DFT results

r2SCAN+rVV10 gives monoclinic ReKCsS₄ (space group P2₁/m) an average Bader volume of Cs of 36.3 Å³, an average Bader volume of K of 20.7 Å³, an average Bader volume of Re of 16.8 Å³ and an average Bader volume of S of 33.1 Å³. r2SCAN+U gives monoclinic PaNi₂CaO₆ (space group P2₁) an average Bader volume of Ca of 11.9 Å³, an average Bader volume of Ni of 9.5 Å³, an average Bader volume of Pa of 15.9 Å³ and an average Bader volume of O of 13.3 Å³. r2SCAN predicts that tetragonal Mn₅TaTi₄ (space group P4/mmm) has an average Bader volume of Ti of 10.5 Å³, an average Bader volume of Ta of 14.7 Å³ and an average Bader volume of Mn of 16.5 Å³. r2SCAN gives Zr3RuCu2 (space group P4/mmm) an average Bader volume of Zr of 14.8 Å³, an average Bader volume of Ru of 22.2 Å³ and an average Bader volume of Cu of 18.7 Å³. r2SCAN gives Pd3Zn4 (space group Immm) an average Bader volume of Pd of 16.9 Å³ and an average Bader volume of Zn of 11.7 Å³. r2SCAN predicts that hexagonal TcRe (space group P-6m2) has an average Bader volume of Re of 15.0 Å³ and an average Bader volume of Tc of 13.9 Å³. r2SCAN+rVV10 predicts that orthorhombic AgSr₂Sb (space group Amm2) has an average Bader volume of Sr of 22.0 Å³, an average Bader volume of Ag of 38.9 Å³ and an average Bader volume of Sb of 46.5 Å³. r2SCAN gives tetragonal Zn₄Zr₅Sc (space group P4/mmm) an average Bader volume of Sc of 14.7 Å³, an average Bader volume of Zr of 20.0 Å³ and an average Bader volume of Zn of 20.1 Å³. r2SCAN predicts that orthorhombic YLi₅S₄ (space group Immm) has an average Bader volume of Li of 3.8 Å³, an average Bader volume of Y of 14.0 Å³ and an average Bader volume of S of 37.9 Å³. r2SCAN gives tetragonal ZnNb₂Ta (space group P4mm) an average Bader volume of Ta of 18.0 Å³, an average Bader volume of Nb of 17.0 Å³ and an average Bader volume of Zn of 16.0 Å³. r2SCAN+U+rVV10 gives triclinic FeCl₆ (space group P-1) an average Bader volume of Fe of 9.1 Å³ and an average Bader volume of Cl of 27.0 Å³. r2SCAN gives orthorhombic AuNb₂N (space group Cmcm) an average Bader volume of Nb of 13.4 Å³, an average Bader volume of Au of 20.6 Å³ and an average Bader volume of N of 9.9 Å³. r2SCAN+U predicts that monoclinic TiK₂CsF₆ (space group P2₁/c) has an average Bader volume of Cs of 36.1 Å³, an average Bader volume of K of 19.8 Å³, an average Bader volume of Ti of 8.1 Å³ and an average Bader volume of F of 16.9 Å³. r2SCAN gives hexagonal Ti₃Zn₂O₈ (space group P6₃mc) an average Bader volume of Zn of 9.6 Å³, an average Bader volume of Ti of 6.9 Å³ and an average Bader volume of O of 12.7 Å³. r2SCAN predicts that Cu3Au8 (space group C2/m) has an average Bader volume of Cu of 11.4 Å³ and an average Bader volume of Au of 17.8 Å³. r2SCAN gives monoclinic Ti₃O₃N₂ (space group Cm) an average Bader volume of Ti of 7.3 Å³, an average Bader volume of O of 13.7 Å³ and an average Bader volume of N of 14.4 Å³. r2SCAN+rVV10 gives C6H6AgClO4 (space group Cmcm) an average Bader volume of Ag of 19.3 Å³, an average Bader volume of H of 5.5 Å³, an average Bader volume of C of 9.8 Å³, an average Bader volume of O of 15.0 Å³ and an average Bader volume of Cl of 5.6 Å³. r2SCAN gives orthorhombic ZnAg₂Pd₃ (space group Cmmm) an average Bader volume of Pd of 16.5 Å³, an average Bader volume of Ag of 15.7 Å³ and an average Bader volume of Zn of 11.2 Å³. r2SCAN gives hexagonal PdCaGe (space group P-62m) an average Bader volume of Ca of 13.1 Å³, an average Bader volume of Pd of 23.8 Å³ and an average Bader volume of Ge of 21.9 Å³. r2SCAN+rVV10 gives Rb2Ag2BaCl6 (space group C2/m) an average Bader volume of Rb of 30.1 Å³, an average Bader volume of Ag of 23.9 Å³, an average Bader volume of Ba of 27.6 Å³ and an average Bader volume of Cl of 35.4 Å³. r2SCAN gives orthorhombic In₃Ti₁₂Sb (space group Pmmm) an average Bader volume of Ti of 14.8 Å³, an average Bader volume of In of 27.3 Å³ and an average Bader volume of Sb of 29.2 Å³. r2SCAN+rVV10 predicts that triclinic C₂₀H₁₆N₂O₈ (space group P-1) has an average Bader volume of C of 9.2 Å³, an average Bader volume of H of 4.8 Å³, an average Bader volume of O of 17.3 Å³ and an average Bader volume of N of 14.3 Å³. r2SCAN predicts that tetragonal Zn₆PtSr (space group P4/mmm) has an average Bader volume of Sr of 19.2 Å³, an average Bader volume of Pt of 23.7 Å³ and an average Bader volume of Zn of 18.0 Å³. r2SCAN gives cubic RuV₆Ge (space group Pm-3) an average Bader volume of V of 11.2 Å³, an average Bader volume of Ru of 20.5 Å³ and an average Bader volume of Ge of 18.4 Å³.